First-principles data

r2SCAN+rVV10 gives SrAs$_3$(11$\bar{1}$) surface (C2/m, no. 12) (As termination above As and Sr) a surface energy of 0.86 J/m2.
DFT (r2SCAN) gives C40 TaGe$_2$(10$\bar{1}$0) surface (P6$_4$22, no. 181) (a half-occupied layer of Ta termination above 2 Ge) a surface energy of 1.63 J/m2.
DFT (r2SCAN) predicts that Er$_2$Fe$_2$Si$_2$C(001) surface (C2/m, no. 12) (Si termination above Fe) has a surface energy of 1.99 J/m2.
r2SCAN+rVV10 predicts that CuP$_{10}$(011) surface (P$\bar{1}$, no. 2) (P termination above 3 P) has a surface energy of 0.16 J/m2.
r2SCAN+rVV10 gives ordered ZnTe$_{0.5}$Se$_{0.5}$(102) surface (I$\bar{4}$2d, no. 122) (Zn termination above Zn$_2$Te$_2$Se$_2$) a surface energy of 0.49 J/m2.
DFT (r2SCAN) gives the (110) surface of Na3POS3 (Cmc21) (ending in NaS over NaS and PO) a surface energy of 0.29 J/m2.
DFT (r2SCAN) gives the (110) surface of orthorhombic MgSiN2 (Pna21) (ending in MgN over Mg) a surface energy of 2.63 J/m2.
DFT (r2SCAN) predicts that Cu$_2$WO$_4$(010) surface (P$\bar{1}$, no. 2) (a half-occupied layer of O termination above a half-occupied layer of O and CuW) has a surface energy of 0.22 J/m2.
DFT (r2SCAN) predicts that FeNi$_7$(110) surface (Fm$\bar{3}$m, no. 225) (a half-occupied layer of Ni termination above FeNi$_3$) has a surface energy of 2.56 J/m2.
DFT (r2SCAN) gives Ge$_3$Sb$_4$O$_{12}$(110) surface (I$\bar{4}$3d, no. 220) (O termination above a half-occupied layer of Sb, O and Ge) a surface energy of 0.71 J/m2.
DFT (r2SCAN) gives the (100) surface of SrNiGe3 (I4mm) (ending in SrNiGe3 over SrNiGe3) a surface energy of 0.80 J/m2.
r2SCAN+rVV10 gives Cs$_3$Nb$_2$Cl$_9$(10$\bar{1}$1) surface (P6$_3$/mmc, no. 194) (Cl termination above Cs) a surface energy of 0.25 J/m2.
DFT (r2SCAN) gives BiScO$_4$(311) surface (Cmmm, no. 65) (O termination above O and BiSc) a surface energy of 0.86 J/m2.
r2SCAN+rVV10 predicts that Cs(NH$_3$)OH(001) surface (P2$_1$/c, no. 14) (H (out of CsH$_2$) termination above H, N, a half-occupied layer of H, N, H, Cs, a half-occupied layer of H, H, CsH (out of CsH$_2$) and H) has a surface energy of 0.31 J/m2.
r2SCAN+U gives the (10-1) surface of Ca2AlMoO6 (P21/c) (ending in 2 O over O) a surface energy of 1.50 J/m2.
r2SCAN+rVV10 predicts that the (110) surface of Y4AuTe3 (Cmmm) (ending in half a plane of Te over 2 Y) has a surface energy of 1.04 J/m2.
DFT (r2SCAN) predicts that hexagonal NiSe(0001) surface (a half-occupied layer of Se termination above Ni) has a surface energy of 0.85 J/m2.
DFT (r2SCAN) predicts that AgSbAsO$_6$(11$\bar{2}$) surface (C2/c, no. 15) (O termination above O and O) has a surface energy of 0.82 J/m2.
DFT (r2SCAN) predicts that ZrRhGe(101) surface (Pnma, no. 62) (Ge termination above Zr) has a surface energy of 1.84 J/m2.
DFT (r2SCAN) predicts that the (100) surface of B20 FeGe (P213) (ending in Ge over Fe) has a surface energy of 1.31 J/m2.
r2SCAN+U gives the (110) surface of Ba4CoNbO8 (Cmmm) (ending in half a plane of Co over BaO) a surface energy of 0.81 J/m2.
r2SCAN+rVV10 predicts that the (110) Ca₃AsBr₃ surface (Pm3̄m, no. 221) (outermost layer a half-occupied layer of Ca₂Br₂, subsurface CaAsBr) has a surface energy of 0.63 J/m2.
DFT (r2SCAN) gives TaW$_7$(001) surface (P4/mmm, no. 123) (a half-occupied layer of TaW termination above 2 W) a surface energy of 4.25 J/m2.
DFT (r2SCAN) predicts that Y$_6$In$_2$N(110) surface (Fm$\bar{3}$m, no. 225) (a half-occupied layer of Y termination above a half-occupied layer of Y and Y$_2$In$_2$N) has a surface energy of 1.18 J/m2.
DFT (r2SCAN) gives NdMnPO(101) surface (P4/nmm, no. 129) (P termination above MnO) a surface energy of 1.19 J/m2.
DFT (r2SCAN) predicts that α-PbO2-type ZnF$_2$(001) surface (F termination above Zn) has a surface energy of 0.70 J/m2.
r2SCAN+rVV10 gives ordered CdSe$_{0.2}$S$_{0.8}$(11$\bar{2}$0) surface (R3m, no. 160) (Cd$_5$SeS$_4$ termination above Cd$_5$SeS$_4$) a surface energy of 0.55 J/m2.
DFT (r2SCAN) gives the (010) surface of Ta2Pt3S8 (Pbam) (ending in S over Pt and S) a surface energy of 0.25 J/m2.
DFT (r2SCAN) predicts that a (001)-oriented surface of Ca₂AuN (calcium gold nitride) (Cmcm, no. 63) (outermost layer Ca₂AuN, subsurface Ca₂AuN) has a surface energy of 0.67 J/m2.
r2SCAN+U predicts that CaWF$_5$(11$\bar{1}$) surface (C2/c, no. 15) (a half-occupied layer of W termination above 2 F) has a surface energy of 0.82 J/m2.
r2SCAN+rVV10 predicts that Cs$_6$GaSb$_3$(10$\bar{1}$) surface (P2$_1$/m, no. 11) (Cs termination above 2 Cs, Sb, Cs and 2 Sb) has a surface energy of 0.24 J/m2.
DFT (r2SCAN) predicts that the (100) surface of Gd2Cu2Cd (P4/mbm) (ending in Gd over Cu) has a surface energy of 1.27 J/m2.